A 2D slab of ZnSiS3 (R3m) (1 ML) was studied in PBE+D3(BJ), where its E_f equals -0.51 eV per atom.

L21 TiNi2In was studied in DFT-PBEsol, where its electronic density of states near the Fermi level (within about 0.4 eV) equals 0.792 states/eV per atom.

The (110) surface of TaNbTc2 (Fm-3m) (6.8 Å film) was studied in LDA (VWN) (remark: doubtful), where its electronic density of states near the Fermi level (within about 0.2 eV) equals 0.896 states/eV per atom.

Within PET-MAD-S 1.6 (machine-learned potential), ZrTiGe2Si2 (110) (F222) (slab thickness = 6.5 Å) is found to have a surface energy per unit area of 1.55 J m⁻².

Within MACE-MPA-0 (machine-learned potential), Sb_{Se} (next to 3 Mo) in TaMoS2Se2 (R3m) (1 of 8 replaced) (remark: doubtful: it includes the strain energy of another functional's geometry) is found to have an energy of substitution of 1.54 eV.

BeNi (R-3m) was studied in DFT-PBE, where its electronic density of states near the Fermi level (within about 0.4 eV) equals 0.393 states/eV per atom, its direction-averaged Drude plasma frequency equals 6.427 eV, its in-plane Drude plasma frequency equals 6.375 eV, its unscreened plasma frequency along c equals 6.529 eV, its orientationally averaged ρλ figure of merit equals 6.827 10⁻¹⁶ Ω m² and its ρλ figure of merit for basal-plane transport equals 6.887 10⁻¹⁶ Ω m².

Within SevenNet-l3i5 (machine-learned potential), Ga2CO (11-20) (R3m) (slab thickness = 4.9 Å) is found to have a surface energy per unit area of 1.17 J m⁻².

Within revTPSS, a 2D slab of ZrSSe is found to have a VBM depth below vacuum of 6.00 eV.

A 2D slab of α-titanous chloride (R-3) (1 ML) was studied in DFT (LDA), where its electronic density of states near the Fermi level (within about 0.2 eV) equals 0.691 states/eV per atom, its spin polarisation in the vicinity of the Fermi level equals 96.25 % and its highest spin moment of any atom equals 0.784 Bohr magnetons.

Ti_{In} in Ba3In2O5F2 (I4/mmm) (1 of 4 replaced) was studied in B3LYP, where its computed ε(lowest unoccupied) − ε(highest occupied) equals 0.000 eV.

A neutral Cl vacancy in ThCl4 (I41/amd) (30-atom cell) was studied in DFT (LDA), where its total spin magnetic moment of the cell equals 0.997 Bohr magnetons and its highest spin moment of any atom equals 0.276 Bohr magnetons.

The (100) surface of TaNbCTe (Imm2) (4.8 Å film) was studied in PET-MAD-S 1.6 (machine-learned potential), where its surface energy per unit area equals 1.13 J m⁻².

Within MACE-MPA-0 (machine-learned potential), MgScPtSi (P6_3mc) is found to have an average volume per atom of 17.5 Å³/atom.

Within DFT-PBE, NaLaNi2O4 (010) (Amm2) (slab thickness = 9.1 Å) (remark: doubtful) is found to have a net spin moment of 0.11 μB per atom.

Al2SbAs (P-4m2) was studied in DFT-r2SCAN, where its average volume per atom equals 26.1 Å³/atom.

MgZnO2 (11-20) (P3m1) (slab thickness = 9.8 Å) was studied in DFT-PBE, where its VBM depth below vacuum equals 5.47 eV.